{"compound": "GaInO₄Zn", "space_group": "P2/m", "system": "defect pair of a zinc vacancy defect and a zinc vacancy defect, Ga and Zn ordered in rows, charge -1, spin 1/2, about C1 symmetry, nucleus: In with 6 O at 2.07 to 2.30 Å, 3.9 Å from the atom with the most spin", "method": "DD-PBE0 on HSE06 geometries", "quadrupolar coupling constant CQ of ¹¹⁵In [MHz]": -249, "local spin population from Voronoi analysis [electrons]": 0.000}
{"compound": "c-In₂O₃", "system": "defect pair of a native oxygen interstitial and a native oxygen interstitial, charge +1, spin 1/2, about C1 symmetry, nucleus: In with 6 O at 2.13 to 2.24 Å, 4.89 Å from the atom with the most spin", "method": "r²SCAN on HSE06 geometries", "quadrupolar coupling constant CQ of ¹¹⁵In [MHz]": -78.0, "local spin population from Voronoi analysis [electrons]": 0.000}